- SnHfSiO6 in P2: MACE-MPA-0+D3(BJ) (machine-learned potential) atomic volume 19.9 Å³/atom
- L21 TiRu$_2$Al, (110) surface, 12.8 Å film: r²SCAN+SOC (remark: doubtful: it includes the strain energy of another functional's geometry) surface formation energy 2.46 J/m2
- HfZrS$_4$ in No. 119, (100) surface, 10.1 Å film: PBE calculated smallest direct gap 1.486 eV
- SnSe2, neutral Sn vacancy in a sheet, 36-atom cell: PBE electron affinity χ 5.25 eV
- LaYO$_3$ in No. 156, (11$\bar{2}$0) surface, 7.6 Å film: PBEsol VBM depth below vacuum 4.23 eV
- TiSi in No. 65, (010) surface, 14.6 Å film: PBE electronic DOS in a window of about ±0.2 eV centered on the Fermi energy 0.688 states/eV per atom
- La$_2$HfZrO$_7$ in No. 74: PBE bulk modulus B$_0$ 159 GPa
- chalcopyrite CuGaSe$_2$, (110) surface, 5.9 Å film: PBE VBM depth below vacuum 5.18 eV
- B20 PtAl in P213, (001) surface, 4.9 Å film: WC (remark: doubtful: it includes the strain energy of another functional's geometry) surface formation energy 1.69 J/m2
- orthorhombic PdGe: PBE electronic DOS in a window of about ±0.4 eV centered on the Fermi energy 0.267 states/eV per atom
- 4H-SnS$_2$, ultrathin sheet, 1 layer: LDA calculated smallest direct gap 1.660 eV [measured: bulk SnS2 (CdI2 type (C6), P-3m1): smallest direct gap = 2.88 eV (direct transition, optical absorption)]
- Pb$_2$Sn$_2$S$_2$TeSe in No. 6: PET-OMat-S (machine-learned potential) ΔH$_{mix}$ relative to PbSnSSe (R3m) and PbSnSTe (R3m) 6.139 meV atom⁻¹
- orthorhombic PtSi in Pnma, (010) surface, 3.6 Å film: r²SCAN+SOC (remark: doubtful: it includes the strain energy of another functional's geometry) surface formation energy 1.24 J/m2
- La$_3$SeS$_2$ in No. 71: PET-OMAD-S (machine-learned potential) atomic volume 25.5 Å³/atom
- TaW$_2$Mo$_3$ in No. 35, (010) surface, 6.7 Å film: EAM (force field) surface formation energy 2.27 J/m2
- WMo2S3Se3, sheet: MACE-MPA-0 (machine-learned potential) formation energy -0.75 eV per atom
- Sn$_2$S$_3$Se in No. 8, ultrathin sheet, 2 layers: r²SCAN+rVV10 cleavage energy 0.27 J/m2
- WMoSe$_2$Te$_2$ in No. 156, neutral molybdenum on the tungsten site, under +2.25% of biaxial strain in the (0001) plane, 24-atom cell, from the pure elements: r²SCAN+rVV10 (remark: doubtful: it includes the strain energy of another functional's geometry) energy of formation -0.61 eV
- Sc$_2$InN$_3$ in No. 164, oxygen dopant on a nitrogen site (next to 3 In and 3 Sc), 1 in 12: r2SCAN (remark: doubtful: it includes the strain energy of another functional's geometry) substitutional energy -2.40 eV
- RhPt in P4/mmm, (110) surface, 5.8 Å film: PBE (remark: doubtful: it includes the strain energy of another functional's geometry) surface formation energy 2.09 J/m2
- InGa2P3 in Cm, Mg substituting for In, under -3.6% of biaxial strain in the (11-20) plane ({110} on the underlying cubic axes), 25% Mg: PBE unit-cell edge length a 6.677 Å, unit-cell edge length b 4.079 Å, length of lattice vector c 9.479 Å, avg. dopant–NN distance (4 neighbors) 2.440 Å, volume change per atom -0.431 %
- Sc2Al3GaN6 in Cm: PBEsol electron effective mass 0.44 m_0
- Ga$_4$PN$_3$ in No. 215, silicon dopant on a nitrogen site, 1 in 12: PBEsol (remark: doubtful) net μ$_{spin}$ per cell 0.259 μB, maximum spin magnetic moment on a single atom 0.039 μB
- GeSi$_3$C$_3$Sn in No. 156: PBE unit-cell edge length a 3.385 Å, length of lattice vector c 11.52 Å